{"compound": "amorphous Ga-Zn mixed oxide with a molar Ga-to-Zn ratio of 5:1", "system": "Ga atom (bonded to 4 O; 3.04 Å from the defect) at an O vacancy (charge 0; the missing O was bonded to 3 Ga; nearest metals Ga at 1.6 Å, Ga at 1.7 Å, Ga at 2.1 Å, Zn at 2.8 Å and Ga at 3.0 Å)", "method": "r2SCAN meta-GGA", "remark": "such values missed their lab check; a learned potential made the glass", "nuclear quadrupole coupling constant C_Q of ⁷¹Ga [MHz]": 17.4, "quadrupolar asymmetry parameter η_Q": 0.22}
{"compound": "free-standing (001) slab of polar orthorhombic (Pca21) ZrO₂ with 6 cation layers", "system": "polar along c, each face carrying 1 H₂O per 27 Å² cell, with 1 H⁺ fewer on the positive face and 1 more on the negative face", "method": "r2SCAN+rVV10", "remark": "not checked against measurements; rough, as the bare film leaves this phase", "H₂O adsorption energy per cell relative to the bare film (negative = favorable) [eV]": -2.983}
{"compound": "3C-carborundum", "space_group": "F4̄3m", "system": "Mg incorporated on the Si sublattice, 3C polytype, charge +1, spin 3/2, about Td symmetry, nucleus: C with 4 Si at 1.88 to 1.89 Å, 5.97 Å from the atom with the most spin, mean of 12 alike", "method": "DD-PBE0 on HSE06 geometries", "carbon-13 contact hyperfine coupling [MHz]": 0.46, "dipolar part of the ¹³C hyperfine interaction, (A∥ − A_iso)/2 [MHz]": 0.45, "atomic spin population (Voronoi partitioning) [electrons]": 0.011}
{"compound": "Mg-doped wurtzite ZnS with Mg on 41.7% of cation sites", "system": "stress-free, one Zn₂₈Mg₂₀S₄₈ SQS, most favourable unconstrained ferroelectric reversal path identified in a cell of 48 f.u.", "method": "HSE06 on r2SCAN+rVV10 geometries", "calculated bandgap (at the transition state) [eV]": 3.68}
{"compound": "reaction Ru(CH3)Cp(CO)2* → Ru(CH3)(CO)2* + (Cp)* on Ru(0001) precovered with 10.1 O per nm²", "system": "slab cell with a surface area of 1.59 nm²", "method": "r2SCAN+rVV10//rev-vdW-DF2", "remark": "the same calculation in rev-vdW-DF2 missed its lab check on clean surfaces' barriers; DFT didn't follow the whole path; the clean surface's value is doubtful; it binds differently on the clean surface", "ΔE_a,app (covered − clean), with gas-phase reference states [eV]": 3.17}
{"compound": "AsH₃ on hydroxylated β-Ga₂O₃(010) with 5.8 nm⁻² terminal and 5.8 nm⁻² bridging OH", "system": "0.73 intact molecules per nm²", "method": "r2SCAN+rVV10", "shortest bond length between an As atom of the adsorbate and an Ga atom of the surface [Å]": 3.09, "largest change in As-H bond length on adsorption [Å]": -0.007}
{"compound": "Ga-O bond-breaking step in the aqueous H₃PO₄ etching of In, Ga, Zn or Sn oxide (e.g. IGZO or ITO, modeled by the Ga(OH)₂(H₂O)-OZn(OH)(H₂O)₂ cluster)", "system": "1 M etchant, +3 explicit H2O, direct reaction, no adduct formed", "method": "ωB97M-V/SMD//B3LYP-D4", "remark": "this method missed its lab check; another path, with a much lower barrier, may be taken instead; the metal has fewer neighbors than in many solids, so may react far more easily than its film; the metal may hold too few waters; ωB97M-V's barriers on metals are below measured ones; forms with a further bridge, which can be much lower, were left out", "gas-phase electronic term ΔE‡_gas of the Gibbs energy of activation at 25 °C [kJ mol⁻¹]": 94.3, "continuum solvation contribution to ΔG‡ at 25 °C [kJ mol⁻¹]": -46.2, "ZPE contribution to ΔG‡ at 25 °C [kJ mol⁻¹]": -10.1, "thermal enthalpy contribution to the Gibbs free energy of activation at 25 °C [kJ mol⁻¹]": -0.5, "entropic barrier −TΔS‡ at 25 °C [kJ mol⁻¹]": 2.0}
{"compound": "SiHCl₂ adsorbed on the Co/Si-terminated (100) surface of CoSi precovered with 0.6 iPr-dad per nm²", "system": "1.56 nm² cell, iPr-dad: 1,4-diisopropyl-1,4-diazabutadiene", "method": "rev-vdW-DF2", "closest Si(ads)–Co(surf) contact [Å]": 2.23, "shortest Si-Si bond length at the adsorbate/surface interface [Å]": 2.63, "closest H(ads)–Co(surf) contact [Å]": 1.57, "closest Cl(ads)–Co(surf) contact [Å]": 2.48, "longest intra-adsorbate Cl-Si bond length [Å]": 2.23, "d_Si–H of the adsorbed species [Å]": 1.82}
{"compound": "hydrogen-terminated germanium (100)-(2×1) with one hydrogen atom at each end of every dimer", "system": "band of the antisymmetric C-H stretch of CH3 bonded to C (2 modes per cell) at the reacting site after the step Ge-H* + Hf(NEtMe)4 → Ge-NEtMe* + HfH(NEtMe)3, 1.3 nm² per periodic cell", "method": "rev-vdW-DF2", "remark": "the product may have lower forms", "⟨d⟩ of the stretching bonds [Å]": 1.102}
{"compound": "SiO₂ on (001)-oriented Si", "system": "added B atom (bonded to 1 H at 1.39 Å and 3 Si at 2.06 to 2.07 Å; 3.9 Å into the Si from the interface) at B on Si's site with added H (charge 0; 3.5 Å into the Si from the interface) in a stack", "method": "HSE06 ΔSCF", "remark": "atoms' shifts narrowly missed their lab check; one small model of the interface", "B 1s BE (vs. Si VBM, calibrated to one measured peak) [eV]": 188.38}
{"compound": "Sn_Ir at the Σ3 (111)[11̄0] STGB in CsCl-type IrAl", "system": "1 solute atom per 0.62 nm²", "method": "RPBE", "remark": "not checked against measurements; the fracture surfaces are metastable", "ΔW_sep per solute atom (Rice-Wang), solute at the most stable site of either fracture surface, negative for embrittlement [eV]": -2.81}
{"compound": "atomic Cl adsorbate/Rh(100) system", "method": "detailed balance with unit sticking on rev-vdW-DF2", "remark": "this method missed its lab check on binding energies", "log10(k_d/s⁻¹) for desorption at 200 °C": -26.1, "log10(k_d/s⁻¹) for desorption at 300 °C": -19.0, "log10(k_d/s⁻¹) for desorption at 400 °C": -14.1}